First-principles data

The reaction Mo(CO)6 → Mo(CO)5* + CO* at a full inhibitor layer of (dimethylamino)trimethylsilane (bound by SiMe3(NMe2) → SiC5H14N* + ½ H2; 2.0 per nm²) on clean tungsten (110) surface (1.48 nm² supercell) was studied in optB88-vdW//r²SCAN+rVV10 (remark: not checked against measurements; from a constrained structure, not a true saddle; the inhibitors move aside, over an unknown barrier; the top may be a constrained point on the way into the layer), where its ETS relative to the separated reactants equals -0.34 eV and its ΔETS, inhibited minus uninhibited surface, each at its best site equals 4.16 eV.
Within PBE0-D3(BJ)//ωB97X-D3(BJ), vapor-phase SiH2 insertion into a bond of TaBr5 producing Ta(SiH2Br)Br4 (remark: the same calculation in ωB97M-V missed its lab check on transition metals' reaction enthalpies; the bond is only partly broken in the product) is found to have an enthalpy of reaction at 298 K of -229.4 kJ mol⁻¹.
antipolar orthorhombic (Pbca) ZrO2 with Si on 6.25% of the cation sites (clamped to the polar phase's (111) plane at +1% biaxial strain, in its own lowest orientation, one quasi-random Zr30Si2O64 cell) was studied in GGA-PBEsol (remark: not checked against measurements), where its min(apc, bpc, cpc) equals 5.051 angstrom, its intermediate pseudocubic lattice parameter equals 5.081 angstrom and its longest pseudocubic lattice parameter equals 5.242 angstrom.
An O atom (bonded to 3 In and 1 Zn; 2.59 Å from the defect) at an O vacancy (charge 0; the missing O was bonded to 3 In; nearest metals In at 1.3 Å, In at 1.9 Å, In at 2.6 Å, In at 3.6 Å and Zn at 3.8 Å) in amorphous In-Ga-Zn-O (In:Ga:Zn = 3:1:2) was studied in HSE06 on r²SCAN geometries (remark: such values missed their lab check; a learned potential made the glass), where its C_Q(¹⁷O) equals -2.45 MHz.
One impact of a neutral 48 eV Ar atom on graphite(0001) surface (perpendicular impact on a slab at 0 K, lateral offsets of 0.70 and 0.72 Å from two uppermost C atoms, depth positive below the highest host atom and negative above) was studied in r²SCAN molecular dynamics (remark: one trajectory, not a mean), where its E_kin,slab(t = 183.2 fs) equals 19.00 eV and its E_kin,slab(t = 349.5 fs) equals 13.30 eV.
the reaction CH2CH* → CH2C* + H* on Mo/Si-terminated tetragonal MoSi2(110) was studied in harmonic transition-state theory on optB88-vdW//rev-vdW-DF2 (remark: the same calculation in rev-vdW-DF2 missed its lab check on barriers), where its log10 of the rate constant of the forward reaction in s⁻¹ at 200 °C equals 8.2, its log10 of the rate constant of the forward reaction in s⁻¹ at 300 °C equals 9.1, its log10 of the rate constant of the forward reaction in s⁻¹ at 400 °C equals 9.7 and its common logarithm of the rate constant of the back reaction in s⁻¹ per site, at 300 °C and unit coverages equals 5.0.
Within r²SCAN, an O atom (of a hydroxyl; neighbours Zn at 2.06 Å (which has 4 O), Zn at 2.21 Å (4 O), Zn at 2.30 Å (5 O); H at 0.973 Å; 0.97 Å from the defect) at interstitial H (charge +1; as a hydroxyl; nearest metals Zn at 2.5 Å, Zn at 2.5 Å, Zn at 2.7 Å, Zn at 2.9 Å and Zn at 3.2 Å) in amorphous gallium-zinc oxide (1:2 Ga:Zn) (remark: not checked against measurements; a learned potential made the glass; includes a lasting rearrangement of the glass; without the cell's charged background, about 0.2 eV higher per unit of positive charge; with the core hole its sign may differ) is found to have a ΔEB(O 1s, initial state) with respect to the pristine-film O average of 0.62 eV and a defect-induced initial-state shift in the O 1s binding energy of the same atom of 0.97 eV.
Within HSE, C_O in ordered Hf0.5Zr0.5O2 (P-1, #2) (ordered alloy, 2i site coordinated by 1 Hf, 2 Zr and 1 O (mean distance 2.20 Å), elemental reservoirs) (remark: not checked against measurements) is found to have a midgap formation energy of 8.17 eV, a most stable charge state with the Fermi level at midgap of 3 e, a ΔEf(q = +4) with the Fermi energy at the VBM of -2.50 eV, a ΔEf(q = +3) with the Fermi energy at the VBM of 0.00 eV, a ΔEf(q = +2) with the Fermi energy at the VBM of 3.03 eV and a ΔEf(q = +1) with the Fermi energy at the VBM of 6.07 eV.
As on N's site next to interstitial H in wurtzite GaN (P63mc) (in its lowest form at each charge) was studied in r²SCAN (remark: not checked against measurements), where its relaxation volume for q = +1, EF at the VBM equals 22.8 Å3, its defect relaxation volume in charge state +1 at EF = E_CBM equals 28.5 Å3, its slope of defect formation energy vs. (001) biaxial tensile strain, charge state +1, Fermi level at VBM equals -534 meV/%, its lowest slope of formation energy vs. tensile strain among defect orientations, uniaxial stress along [100], charge +1, Fermi level at the valence band maximum equals -197 meV/% and its maximum strain derivative of the defect formation energy over orientations, uniaxial tension along [100], charge state +1, Fermi level at the VBM equals -148 meV/%.
the dissociation of gaseous Mo(C6H6)(CO)3 into Mo(CO)3 and C6H6 was studied in r²SCAN-D4//ωB97X-D3(BJ) (remark: not checked against measurements), where its BDE(0 K) equals 2.50 eV.
gaseous RuI2(CO)2 (name: dicarbonyldiiodoruthenium) was studied in r²SCAN-D4//ωB97X-D3(BJ) (remark: not checked against measurements; probably a little low, as the bonds to iodine come out too short), where its vertical EA equals 2.22 eV and its vertical electron detachment energy of the anion equals 3.89 eV.
Within r²SCAN+rVV10, the reaction Si-C + H2 → Si-H + H-C of one molecule with one Si-C bond in a-SiOCN containing 11 at.% H (Si40O40N18C10H14 cell) (at one 1.98 Å bond picked for a low transition state, with the attacked Si bonded to 2 O, 1 N and 1 C, and the leaving C to 2 H and 2 Si at angles of 97°, 109° and 140° to the bond, at the transition state) (remark: the glass is a bond-switching model; other bonds change too) is found to have an imaginary vibrational frequency with the remaining glass atoms frozen of 1257 cm^-1, a r(Si_attacked–C_leaving) of 2.48 angstrom, an internuclear distance r between the target silicon and the molecule's hydrogen atom that attacks it of 1.72 angstrom, an internuclear distance r between the attacking and transferred H atoms of the molecule of 0.97 angstrom and a distance of the transferred hydrogen atom from the leaving carbon atom of 1.63 angstrom.
Within r²SCAN+rVV10, tricarbonyl(trimethylenemethane)ruthenium adsorbed on a full inhibitor layer of acetylacetone (enol) (bound by Hacac → C5H7O2* + ½ H2; 2.5 per nm²), less one molecule per cell, on clean ruthenium (0001) surface (1.57 nm² supercell) (remark: it binds more strongly between the inhibitors) is found to have a shortest hydrogen–ruthenium distance, from the molecule to the surface of 2.66 angstrom, a vertical position of the precursor's Ru atom relative to the topmost non-hydrogen atom of the unperturbed layer, positive above of 2.5 angstrom and a q_Bader of the adsorbed molecule of -0.03 e.
the gas-phase reaction HfBr4 + H2O → HfBr3(OH) + HBr was studied in r²SCAN-D4//PBE0-D3(BJ) (remark: not checked against measurements; the barrier from the reactants' complex may be much higher), where its single-step enthalpy barrier at 298 K from separated reactants equals 10.3 kJ mol⁻¹.
the reaction AlH(NH2)(g) + e⁻ → AlH⁺(g) + NH2(g) + 2e⁻ was studied in PBE0-D3(BJ)//ωB97X-D3(BJ) (remark: not checked against measurements), where its thermodynamic energy threshold E_thr at 0 K equals 11.25 eV.
near-interfacial O_i defect in an a-SiO2/a-InGaZnO4 stack (within amorphous SiO2, 1.6 Å off interface 2, attached to 2 O in charge state q = +2, to 2 Si in charge state q = -2, electron chemical potential at the VBM of a-InGaZnO4, O2 molecules as reference) was studied in HISS (remark: one site in one model; its depth differs with its charge; not checked against measurements), where its E_f (q = +2) equals 1.65 eV and its E_f (q = +1) equals 1.25 eV.
Within LAK on r²SCAN geometries, a Zn atom (bonded to 4 O; 2.39 Å from the defect) at interstitial H (charge +1; as a hydroxyl; nearest metals Zn at 2.4 Å, Zn at 2.4 Å, In at 2.5 Å, Zn at 2.8 Å and In at 2.9 Å) in amorphous In-Ga-Zn-O (In:Ga:Zn = 5:1:6) (remark: such values missed their lab check; a learned potential made the glass) is found to have a ⁶⁷Zn NQCC (C_Q) of 14.0 MHz.
Within r²SCAN, a Zn atom (bonded to 4 O and 1 H; to 4 O without the defect; 1.88 Å from the defect) at an O vacancy holding one H (charge +1; as H on metal; the missing O was bonded to 2 Ga and 1 Zn; nearest metals Ga at 1.8 Å, Zn at 2.0 Å, Ga at 2.5 Å, Zn at 3.1 Å and Ga at 3.3 Å) in amorphous gallium-zinc oxide (2:1 Ga:Zn) (remark: such values missed their lab check; a learned potential made the glass) is found to have a ⁶⁷Zn NQCC (C_Q) of 16.5 MHz and an asymmetry ηQ of the quadrupole coupling tensor of 0.40.
the gas-phase reaction Ta(NtBu)(OtBu)3 → Ta(NtBu)(OH)(OtBu)2 + Me2C=CH2 was studied in r²SCAN-D4//PBE0-D3(BJ) (remark: not checked against measurements), where its ΔH‡ (298 K), one step equals 213.3 kJ mol⁻¹.
Within r²SCAN+rVV10, monoclinic P21/c Hf0.5Zr0.5O2 (film constrained in plane to the (011) net of the polar phase, biaxially strained by 0%, own lowest-energy orientation, alloy modeled by one Hf16Zr16O64 SQS) (remark: not checked against measurements) is found to have a theoretical band gap of 4.55 eV.
Within r²SCAN, the symmetric Σ17 (410) tilt boundary about [001] in diamond-structured Ge (remark: from thin grains and few k-points, so it can be tenths of an eV off) is found to have a topmost occupied level with respect to the bulk VBM of -0.28 eV and a lowest unoccupied level measured from the bulk CBM of -0.08 eV.
Within RPBE//rev-vdW-DF2, an adsorbate layer of NH on Al3Ta(110) with Al termination (surface cell area 1.4 nm²) (remark: not checked against measurements; the surface itself rearranges) is found to have a mean energy of formation per adsorbate from NH3(g) and H2(g) at 10.8 per nm² of -0.17 eV, a mean energy of formation per adsorbate from NH3(g) and H2(g) at 12.9 per nm² of -0.06 eV and a mean energy of formation per adsorbate from NH3(g) and H2(g) at 15.1 per nm² of -0.02 eV.
An O atom (bonded to 2 Ga and 1 Zn; 2.96 Å from the defect) at interstitial H (charge -1; as H on metal; nearest metals Zn at 1.6 Å, In at 1.8 Å, In at 3.4 Å, In at 3.4 Å and Zn at 3.4 Å) in a-InGaZnO4 model prepared by cooling at 3 K/ps was studied in r²SCAN (remark: not checked against measurements; a learned potential made the glass; usually not the lowest form at this charge; includes a lasting rearrangement of the glass; without the cell's charged background, about 0.2 eV higher per unit of positive charge; with the core hole its sign may differ), where its ΔEB(O 1s, initial state) with respect to the pristine-film O average equals 0.37 eV and its defect-induced initial-state shift in the O 1s binding energy of the same atom equals 0.19 eV.
Within r²SCAN, the F_i–B_Si pair in 4H-SiC (P63mc, #186) (4H structure, charge state 0, at the silicon site coordinated by 4 carbon atoms at 1.89 to 1.90 Å) is found to have a Bader atomic charge at a single C site (distance to defect centre: 1.8 Å) of -2.55 e, a Bader atomic charge at a single C site (distance to defect centre: 1.9 Å) of -2.61 e, a Bader atomic charge at a single C site (distance to defect centre: 2.0 Å) of -2.61 e, a Bader atomic charge at a single C site (distance to defect centre: 2.2 Å) of -1.52 e, a Bader atomic charge at a single Si site (distance to defect centre: 2.8 Å) of 2.69 e and a Bader atomic charge at a single Si site (distance to defect centre: 2.9 Å) of 2.69 e.